First-principles data

At the r2SCAN on r2SCAN+rVV10 geometries level, a surface Si atom (bonded to 3 Co and 2 Si, and to C and W of the adsorbate; 0.1 Å below the adsorbate-free surface's top heavy atom) beside intact adsorbed W(CO)6 on bare CoSi2(111), ending in a Si-Co-Si trilayer (coverage 0.91 per nm²) (remark: partly dissociated, with a bond stretched by over 18%; at best metastable, as a reacted form is lower) shows a net Bader charge of the silicon atom in the ground state of 0.77 e and a Bader charge on Si in the core-hole state, including the charge of the hole of -0.25 e.

At the r2SCAN on r2SCAN+rVV10 geometries level, a C atom (in CH3Al; bonded to 3 H and Al) of the adsorbed product of the step O-H* + O-AlMe2* → (O)2AlMe* + CH4 (earlier: AlMe3 monomer binds at O-H and loses Me as CH4) on a-InGaZnO4 functionalized with OH at 6.9 groups/nm² (surface concentration Γ = 0.86 nm⁻²) (remark: one small patch, and a learned potential made the glass; the surface is metastable, as it has a lower form; the product may have lower forms) shows a net Bader charge of the carbon atom in the ground state of -0.79 e, a Bader charge on C in the core-hole state, including the charge of the hole of -1.36 e and a gain in QTAIM electron population of the adsorbate due to the core hole (exaggerates the charge transfer) of 0.14.

According to DD-r2SCAN, O at the As position in GaAs (minimum-energy configuration at every charge state) has a defect relaxation volume in charge state +1 at E_F = E_VBM of -13.4 Å^3, a defect relaxation volume in charge state +1 at E_F = E_CBM of 4.8 Å^3, a ∂E^f/∂ε_biax, (001) plane, tensile ε > 0, q = +1, E_F = VBM of 72 meV/%, a dE_f/dε for uniaxial stress ∥ [110] (ε > 0 in tension, q = +1, E_F = E_VBM, min. over orientations) of -2 meV/% and a strain coefficient of the formation energy (tension positive) for uniaxial loading along [110] with free lateral relaxation, most positive over orientations, charge +1, Fermi level at E_V of 72 meV/%.

At the r2SCAN-D4//ωB97X-D3(BJ) level, the gas-phase dissociative ionization e⁻ + Hf(OMe)4 → Hf(OMe)3⁺ + OCH3 + 2 e⁻ (remark: not checked against measurements) shows a reaction threshold energy from thermochemistry at 0 K of 10.84 eV.

At the HSE06 + Boltzmann transport with a constant mean free path level, LaAuCd in P-62m, No. 189 (r2SCAN-relaxed structure) (remark: the same calculation in r2SCAN missed its lab check) shows a single-band carrier concentration at 295 K from the absolute value of the mean R_H of 3.46 ×10²² cm⁻³ and a Hall mobility μ_H at 295 K per nanometer of mean free path of 1.16 cm2/V·s.

According to rev-vdW-DF2, CH3O adsorbed on Ir(111) has a shortest adsorbate-to-substrate O–Ir bond distance of 2.18 angstrom, an intra-adsorbate C–H bond length of 1.10 angstrom and an intra-adsorbate C–O bond length of 1.44 angstrom.

According to HSE06 hybrid DFT, Ta at a substitutional site in Si (charge 0, spin 1/2, about D2d symmetry, nucleus: Si with 4 Si at 2.35 to 2.36 Å, 7.71 Å from the atom with the most spin, mean of 8 alike) (remark: the isotropic part lacks core polarization) has an eigenvalue of A(²⁹Si) closest to zero of -1.47 MHz, a ²⁹Si principal hyperfine coupling constant (intermediate in magnitude) of -1.64 MHz and a largest-magnitude principal value of the ²⁹Si hyperfine tensor of -1.77 MHz.

At the HSE06 on r2SCAN geometries level, a Zn atom (neighbours O at 1.89, 1.90 and 1.94 Å; nearest metal Zn at 2.94 Å; 1.88 Å from the defect) at an O vacancy (charge +1; the missing O was bonded to 1 In, 1 Ga and 2 Zn; nearest metals Ga at 1.6 Å, Zn at 1.9 Å, Zn at 2.3 Å, In at 2.7 Å and Ga at 3.5 Å) in a-InGaZnO (In:Ga:Zn = 1:3:2) (remark: a learned potential made the glass; this form is never the stable one in HSE06) shows an atomic s spin population ρ_s in the PAW sphere of 0.007 electrons, a p-projected spin density integrated over the atomic PAW sphere of 0.021 electrons and an atomic d spin population ρ_d within the PAW radius of 0.016 electrons.

According to GGA-PBEsol, wurtzite-type ZnO with magnesium substituted on 66.7% of the cation sites ((0001) film, -3% biaxial strain, one Mg32Zn16O48 SQS, single-domain) (remark: not checked against measurements) has a stress-form piezoelectric constant (e33) of 1.11 C/m², a stress-form piezoelectric constant (e31) of -0.73 C/m², a stress-form piezoelectric constant (e15) of -0.59 C/m² and a thin-film piezoelectric stress constant e31,f (clamped) of -1.23 C/m².

At the RPBE level, Rh2As in Fm-3m, No. 225 shows a lattice constant a of 5.7729 angstrom. Measurements on it find a = 5.674 Å (α, anti-CaF2 type (C1)).

At the HSE06 on r2SCAN geometries level, a Ga atom (bonded to 4 O at 1.82 to 1.87 Å) in a-InGaZnO (In:Ga:Zn = 2:2:1) (sample 7, generated by quenching, no defect introduced) (remark: such values missed their lab check; a learned potential made the glass; the sign means little, as η is near 1) shows a ⁷¹Ga quadrupolar coupling constant C_Q of 10.1 MHz.

According to r2SCAN-D4/SMD//B3LYP-D4, Sn–O bond cleavage in Sn(OH)3-OSn(OH)3 (a cluster model of SnO2) by F⁻ in aqueous solution (no further explicit waters, etchant at 1 mol/L, a path on which the metal first binds the new group) (remark: this method missed its lab check; in ωB97M-V/SMD it lies below a neighboring minimum, so is no barrier from that side; includes the metal's uptake of water; the metal may hold too few waters; with so few waters the separated reactants lie too high, so the etchant seems too reactive; forms with a further bridge, which can be much lower, were left out) has a ΔG‡(TS1) vs. separated reactants (Sn–F formation, 25 °C) of -62.0 kJ mol⁻¹.